Task: estimate the HSE06 hybrid DFT result for an N vacancy near the interface of SiO₂ on polar Al₀.₂₅Ga₀.₇₅N surfaces (depth 5.9 Å in Al₀.₂₅Ga₀.₇₅N, interface 2 = N-polar (0001̄) Al₀.₂₅Ga₀.₇₅N meeting SiO₂, 2 Al + 2 Ga nearest neighbours) (remark: one site in one model; this method missed its lab check; includes rebonding).
Answer: vertical charge transition level above the Al₀.₂₅Ga₀.₇₅N VBM (charge 0 → -1) 4.22 eV, structural relaxation energy after vertical charging, q = 0 to q = -1 0.79 eV, vertical charge transition level above the Al₀.₂₅Ga₀.₇₅N VBM (charge -1 → 0) 2.61 eV, structural relaxation energy after vertical charging, q = -1 to q = 0 0.83 eV and mass-weighted distortion ΔQ (0/-1) 7.1 amu^½ Å